Calculated properties

Formula  Case  Theory  Remark  Result
N_i near the a-SiO₂/a-InGaZnO₄ interface  1.8 Å into the amorphous InGaZnO4 from interface 2, bonded to 1 Ga + 2 O at charge +3, bonded to 1 In + 1 O + 1 Si + 1 Zn at charge -1, Fermi level at the VBM of amorphous InGaZnO4, against N2 molecules  HISS  one site in one model; includes a wider rearrangement of the stack; its depth differs with its charge; not checked against measurements  formation energy of the -1 charge state 7.08 eV
β-Si3N4(0001) with 6.0 NH2 and 6.0 NH per nm²  etch step (*N)2(*NH)Si(NH2) + HF(g) → (*N)(*NH)SiF(NH2) + *NH (HF breaking the Si-N back bond (to *N)), 1.50 nm² cell  r2SCAN+rVV10  -  change in zero-point energy from the separated reactants to the product 0.11 eV